crystal; space group; system; functional; result; measured
Cu5AuSn2; Amm2, no. 38; -; PET-OMAD-S (machine-learned potential); "shear modulus (VRH average) 31.78 GPa; polycrystalline Young's modulus (Hill) 87.07 GPa; ν (Hill average) 0.370"; -
ordered Mg0.5Zn0.5O; P3m1, no. 156; (11-20) surface plane, 6.6 Å thick film; HSE06@PBE; calculated energy band gap 3.91 eV; Mg0.5Zn0.5O (alloy): band gap 4.5 eV (film)